## Sn$_{2}$V$_{5}$Ti in P-4m2, Ge on the Sn site, 1 in 8
HSE06 results
average DOS within approximately ±0.4 eV of the Fermi level: 0.794 states/eV per atom

## Cu$_{2}$Nb in I4/mmm, (110) surface, 9.6 Å film
PBEsol results
WF: 4.34 eV

## Ni$_{2}$HfAs$_{2}$ in P-3m1, Pt on the Ni site, 1 in 12
HSE06 results
average DOS within approximately ±0.4 eV of the Fermi level: 0.374 states/eV per atom

## YIrPtSi2 in P4/nmm, (100) surface, 8.2 Å film
r2SCAN results
surface energy per unit area: 1.85 J/m²

## stannite CdAg$_{2}$GeSe$_{4}$ in I-42m, (100) surface, 14.7 Å film
HISS+SOC results
ionization energy: 6.69 eV

## Zn$_{3}$Cu$_{4}$ in R-3, Al on the Zn site, 8.33% Al
MGGAC results
average DOS within approximately ±0.4 eV of the Fermi level: 0.255 states/eV per atom

## WTiMo2S8 in Imm2, neutral W-on-Mo antisite, 24-atom cell
GFN1-xTB (tight binding) results
average DOS within approximately ±0.4 eV of the Fermi level: 0.340 states/eV per atom

## Fe2NiPt in P4/mmm
MACE-MPA-0 (machine-learned potential) results
cell volume per atom: 12.8 Å3/atom

## ordered Hf$_{2}$Sb$_{0.75}$As$_{0.25}$ in Amm2
r2SCAN results
average DOS within approximately ±0.4 eV of the Fermi level: 0.560 states/eV per atom
energy relative to the composition-weighted average of Hf$_{2}$As and Hf$_{2}$Sb in their I4/mmm forms: 22.61 meV/atom

## ordered PbSe$_{0.5}$Te$_{0.5}$ in Pmmn, Sb on the Te site, 1 in 8
r2SCAN results
substitutional energy: 1.34 eV

## K2NiO2, (110) film, about 11 Å thick, with Co for the outermost Ni
N12-SX results
EA: 1.51 eV

## AgPd$_{2}$Sb in Fm-3m
PET-MAD-S 1.6 (machine-learned potential) results
enthalpy of formation: -0.30 eV atom⁻¹